Simulation summary

Within r2SCAN+rVV10//rev-vdW-DF2, Si(CH3)3/Cu(111) (remark: the same calculation in rev-vdW-DF2 missed its lab check) is found to have a formation energy (against CH4(g), SiH4(g) and H2(g)) of 0.03 eV.
The Hg_{Ga} defect in gallium nitride (N↑ − N↓ equivalent to 1 μB at q = 0 and 0 μB at q = -1) was studied in r2SCAN meta-GGA (remark: such values missed their lab check), where its effective phonon energy (charge 0, along the 0/-1 configuration coordinate) equals 26 meV, its relaxation energy (charge -1, from the geometry of charge 0) equals 0.29 eV, its Huang Rhys factor (charge -1, from the geometry of charge 0) equals 6.3, its effective phonon energy (charge -1, along the 0/-1 configuration coordinate) equals 31 meV and its emission width at 0 K (electron capture at charge 0) equals 0.32 eV.
wurtzite ZnO with Be on 4.17% of the cation sites (stress-free, one quasi-random Zn46Be2O48 cell, uniform polarization reversal through the layered hexagonal structure) was studied in r2SCAN+rVV10, where its volume per cation site (at the transition state) equals 22.09 Å³, its c/a ratio (at the transition state) equals 1.327 and its computed band gap (at the transition state) equals 1.58 eV.
V3B4 (No. 71) ((001)-oriented single crystal, current direction [100], completely diffuse boundary scattering at the surfaces) was studied in r2SCAN + a Boltzmann size-effect model (remark: not checked against measurements; its bulk resistivity comes from a calculation that missed its lab check), where its square-wire resistivity at 295 K (5 nm wide) equals 24.2 μΩ cm, its square-wire resistivity at 295 K (10 nm wide) equals 16.1 μΩ cm and its square-wire resistivity at 295 K (20 nm wide) equals 12.1 μΩ cm.
wurtzite GaN in which Mg replaces 12.5% of the cations and 4.17% of the N sites are left vacant for charge compensation (zero stress, single Ga42Mg6N46 SQS, homogeneous polarization switching via the nonpolar h-BN-like phase) was studied in HSE06 on r2SCAN+rVV10 geometries, where its computed band gap (at the transition state) equals 0.90 eV.
the gas-phase dissociation Mo(NtBu)2F2 → Mo(NtBu)F2 + NtBu was studied in r2SCAN-D4//ωB97X-D3(BJ) (remark: not checked against measurements), where its bond dissociation energy at 0 K equals 4.62 eV.
Within harmonic transition-state theory on optB88-vdW//rev-vdW-DF2, the reaction Ru(acac)2* + O* → Ru(acac)* + CH3C(O)2CHC(CH3)O* on Ru(0001) (acac: acetylacetonate) (remark: the same calculation in rev-vdW-DF2 missed its lab check on barriers; only an estimate, as no saddle converged) is found to have a log10 of the forward rate constant in s⁻¹ (200 °C, per site at unit coverages) of -12.5, a log10 of the forward rate constant in s⁻¹ (300 °C, per site at unit coverages) of -7.3, a log10 of the forward rate constant in s⁻¹ (400 °C, per site at unit coverages) of -3.6 and a log10 of the backward rate constant in s⁻¹ (300 °C, per site at unit coverages) of 1.6.
An H atom (of a hydroxyl; nearest O at 0.986 and 1.89 Å; its O has In at 2.17 Å (which has 5 O), In at 2.29 Å (6 O), In at 2.37 Å (6 O)) at interstitial H (charge +1; as a hydroxyl; nearest metals In at 2.5 Å, Ga at 2.7 Å, In at 2.7 Å, In at 2.8 Å and In at 3.1 Å) in amorphous In-Ga-Zn oxide (In:Ga:Zn = 2:1:1) was studied in LAK on r2SCAN geometries (remark: such values missed their lab check, which had only other elements; a learned potential made the glass), where its quadrupole coupling C_Q of ²H equals 0.231 MHz and its field-gradient asymmetry η equals 0.06.
Within HSE06 on r2SCAN geometries, a Zn atom (bonded to 3 O and 1 H; to 4 O without the defect; 1.84 Å from the defect) at an O vacancy holding one H (charge +1; as H on metal; the missing O was bonded to 1 In and 3 Zn; nearest metals Zn at 1.9 Å, Zn at 2.0 Å, In at 2.4 Å, Zn at 2.8 Å and Zn at 3.1 Å) in amorphous In-Zn oxide (In:Zn = 1:5) (remark: such values missed their lab check; a learned potential made the glass; the sign means little, as η is near 1) is found to have a quadrupole coupling C_Q of ⁶⁷Zn of -29.3 MHz.
an extra Mg atom in porous organosilicate glass (SiCOH) with two methyl groups to three Si (charge +1, Fermi level at mid-gap, mean over cells' lowest sites) was studied in HSE06 on r2SCAN geometries (remark: not checked against measurements; the glass is a bond-switching model), where its solution energy (against a free Mg atom) equals -0.80 eV.
the Σ35 (513)[11-2] symmetric tilt grain boundary in rock-salt MgO was studied in r2SCAN meta-GGA (remark: from thin grains and few k-points, so it can be tenths of an eV off; the two grains' band edges are offset, which narrows the gap), where its highest occupied level relative to the bulk valence band maximum equals 0.03 eV and its lowest empty level relative to the bulk conduction band minimum equals -1.17 eV.
Al migration by the vacancy mechanism in TiB2 (P6/mmm) (on Ti's site, paired with a vacancy of Ti) was studied in optB86b-vdW on r2SCAN geometries (remark: the same calculation in r2SCAN missed its lab check; may not be converged with the cell's size), where its activation energy of diffusion at a fixed vacancy concentration equals 5.48 eV.